- Bi1 K3 O4 (P-1, triclinic): HSE calculated widest gap near the Fermi level 3.029 eV, calculated gap between filled and empty levels 3.029 eV
- Mo1 Si1 Ti1 (P-62m, hexagonal), (10-10) slab, 11.9 Å film: GGA-PBEsol density of states within about 0.2 eV of the Fermi level 0.796 states/eV per atom
- LuVO4 (lutetium orthovanadate) (C2/c, monoclinic), substitutional Pd on the Lu site (Pd(Lu)), 1 in 4: HSE lattice constant a 4.953 Å, lattice constant c 11.10 Å, mean distance from the doped site to its 8 nearest neighbours 2.360 Å, change in volume per atom -0.404 %
- S5 Se5 Sn4 Ta1 (Cm, monoclinic): r2SCAN+D3(BJ) volume 24.4 Å³ per atom
- ScRh4In3 (C2/m): r2SCAN+SOC calculated band gap 0.00 eV
- Al9 Ti2 W1 (Fmmm, orthorhombic): r²SCAN density 4.733 g/cm³, mean distance to the nearest neighbour 2.684 Å, lattice constant a 5.382 Å, lattice constant b 8.442 Å, lattice constant c 16.14 Å, mean distance from Ti to its 12 nearest neighbours 2.791 Å
- Pd1 Si2 Ti2 (P4/mbm, tetragonal), (100) slab, 6.2 Å film: PBEsol+DMFT largest lasting moment of a d shell in the paramagnet 0.270 μB, largest instantaneous moment of a d shell 1.673 μB, mass enhancement of the quasiparticles 1.196
- As2 Rb2 V1 (Ibam, orthorhombic), substitutional Nb on the vanadium site (Nb(V)), 1 in 6: optPBE-vdW net spin moment of the cell 6 μB, largest spin moment on one atom 1.389 μB